Crystal, Space group, Method, Result
HfNbW2C4, Pmm2, PET-OMAD-S (machine-learned potential), lowest optical phonon at the zone centre (negative if imaginary) -95.13 cm⁻¹
BaZnBiH, P3m1, LAK, electron effective mass 0.05 electron masses